bare (10-10) face of GaN, O atom (bonded to C, and to Ga of the surface) of intact adsorbed acetylacetone (enol), coverage = 1.01/nm2
functional: r2SCAN+rVV10
remark: at best metastable, as a reacted form is lower
bond length O-C: 1.28 Å
bond length O-Ga (to the surface): 1.94 Å
height above the adsorbate-free surface's top heavy atom: 1.8 Å

(111) surface of iridium with 25% of its fcc hollows occupied by oxygen in a 2×2 superstructure, O atom (in CO; bonded to C; one of 2 alike) of reacted Cr(CO)6 (split into C4CrO4 (on Ir), CO2 (with O from the slab, with no bond to the surface) and CO (on Ir)), coverage = 0.98/nm2
functional: r2SCAN+rVV10
remark: other products may be lower
bond length O-C: 1.15 Å
height above the adsorbate-free surface's top heavy atom: 1.9 Å